First-principles data

r²SCAN shifted to the HSE06 gap predicts that Sr₃Th₂NpN₆ in C2/m has a refractive index extrapolated to infinite wavelength of 2.67, a high-frequency dielectric constant ε∞ of 7.11, a real refractive index (589 nm) of 2.56, a long-wavelength birefringence of 0.190, a double refraction for 589 nm light of 0.111 and an absorption threshold for vertical transitions at α = 1 μm⁻¹ of 1.28 eV.

r²SCAN+rVV10 shifted to the HSE06 gap predicts that Rb₂CaUS₄ in P2/m has a refractive index extrapolated to infinite wavelength of 2.05, a high-frequency dielectric constant ε∞ of 4.20, a real refractive index (589 nm) of 2.13, a long-wavelength birefringence of 0.142, a double refraction for 589 nm light of 0.207 and an absorption threshold for vertical transitions at α = 1 μm⁻¹ of 2.88 eV.